SiF4* dissociation to SiF3* + F* on Si/Mo(110) with 14.3 Si atoms/nm², lateral cell area: 1.12 nm²
functional: r2SCAN+rVV10//rev-vdW-DF2
remark: the same calculation in rev-vdW-DF2 missed its lab check on clean surfaces' barriers
activation barrier relative to the adsorbed reactant: 0.99 eV
reverse activation barrier from the separately adsorbed products: 1.35 eV
Ea,app (from the gas-phase reactant): 0.73 eV

reaction Pt(cod)* → Pt(cyclo[CH2CH2CHCHCH2CHCHCH])* + H* on Si-terminated PtSi(011) (axes b < a < c), cod: 1,5-cyclooctadiene
functional: rev-vdW-DF2
remark: this method missed its lab check
activation barrier relative to the adsorbed reactant: 1.13 eV